r²SCAN predicts that ScRh4Zn8 (I4/mmm) has a bare intraband plasma frequency ħω_p of 4.86 eV, a lowest principal unscreened plasma frequency of 3.66 eV, a first (lowest) plasmon energy of 13.45 eV, a plasmonic figure of merit −ε′/ε″ at 633 nm of 0.19, a total solar absorptance of an opaque surface of 38 % and a visible light transmittance of a 10 nm film of 36 %.

r²SCAN predicts that ScHf2Ni4Ge4 (Immm) has a bare intraband plasma frequency ħω_p of 2.41 eV, a lowest principal unscreened plasma frequency of 1.78 eV, a first (lowest) plasmon energy of 17.88 eV, a total solar absorptance of an opaque surface of 49 %, a visible light transmittance of a 10 nm film of 23 % and a spectral width of the hyperbolic regime of 0.00 eV.

r²SCAN gives orthorhombic SrAuAs₂ (Cmcm) a bare intraband plasma frequency ħω_p of 5.35 eV, a lowest principal unscreened plasma frequency of 2.01 eV, a first (lowest) plasmon energy of 12.36 eV, a total solar absorptance of an opaque surface of 46 %, a visible light transmittance of a 10 nm film of 50 % and a spectral width of the hyperbolic regime of 1.20 eV.

r²SCAN+rVV10 predicts that Ba5P9 (Fdd2) has a bare intraband plasma frequency ħω_p of 1.06 eV, a lowest principal unscreened plasma frequency of 0.73 eV, a first (lowest) plasmon energy of 12.19 eV, a total solar absorptance of an opaque surface of 71 %, a visible light transmittance of a 10 nm film of 55 % and a spectral width of the hyperbolic regime of 0.00 eV.

r²SCAN gives tetragonal Ba₂AgZn₄Si₃ (P4̄m2) a bare intraband plasma frequency ħω_p of 3.20 eV, a lowest principal unscreened plasma frequency of 2.50 eV, a first (lowest) plasmon energy of 11.93 eV, a total solar absorptance of an opaque surface of 46 %, a visible light transmittance of a 10 nm film of 19 % and a spectral width of the hyperbolic regime of 0.00 eV.

r²SCAN predicts that tetragonal WNiRh₂ (I4/mmm) has a bare intraband plasma frequency ħω_p of 5.02 eV, a lowest principal unscreened plasma frequency of 4.78 eV, a total solar absorptance of an opaque surface of 36 %, a visible light transmittance of a 10 nm film of 12 %, a spectral width of the hyperbolic regime of 0.00 eV and an absorptive part ε_2 of the interband dielectric function averaged from 800 to 2500 nm of 44.

r²SCAN predicts that TiCrMn (Imma) has a bare intraband plasma frequency ħω_p of 3.72 eV, a lowest principal unscreened plasma frequency of 3.40 eV, a first (lowest) plasmon energy of 10.65 eV, a total solar absorptance of an opaque surface of 38 %, a visible light transmittance of a 10 nm film of 13 % and a spectral width of the hyperbolic regime of 0.00 eV.

r²SCAN gives ScCu2Ge2 (P4/nmm) a bare intraband plasma frequency ħω_p of 4.26 eV, a lowest principal unscreened plasma frequency of 2.33 eV, a first (lowest) plasmon energy of 16.19 eV, a plasmonic figure of merit −ε′/ε″ at 633 nm of 0.18, a total solar absorptance of an opaque surface of 40 % and a visible light transmittance of a 10 nm film of 19 %.

r²SCAN predicts that orthorhombic Pt₆Zn₅Si (Immm) has a bare intraband plasma frequency ħω_p of 6.45 eV, a lowest principal unscreened plasma frequency of 5.35 eV, a first (lowest) plasmon energy of 17.94 eV, a plasmonic figure of merit −ε′/ε″ at 633 nm of 0.46, a total solar absorptance of an opaque surface of 37 % and a visible light transmittance of a 10 nm film of 36 %.

r²SCAN predicts that monoclinic La₂CuGeN (P2₁/m) has a bare intraband plasma frequency ħω_p of 2.06 eV, a lowest principal unscreened plasma frequency of 1.28 eV, a first (lowest) plasmon energy of 12.96 eV, a total solar absorptance of an opaque surface of 59 %, a visible light transmittance of a 10 nm film of 42 % and a spectral width of the hyperbolic regime of 0.00 eV.

r²SCAN predicts that hexagonal Hf₃C₂As (P6₃/mmc) has a bare intraband plasma frequency ħω_p of 4.40 eV, a lowest principal unscreened plasma frequency of 2.09 eV, a first (lowest) plasmon energy of 20.70 eV, a total solar absorptance of an opaque surface of 49 %, a visible light transmittance of a 10 nm film of 21 % and a spectral width of the hyperbolic regime of 0.57 eV.

r²SCAN predicts that tetragonal Ti₅Re₄Rh (P4/mmm) has a bare intraband plasma frequency ħω_p of 5.24 eV, a lowest principal unscreened plasma frequency of 3.93 eV, a first (lowest) plasmon energy of 12.82 eV, a total solar absorptance of an opaque surface of 39 %, a visible light transmittance of a 10 nm film of 21 % and a spectral width of the hyperbolic regime of 0.00 eV.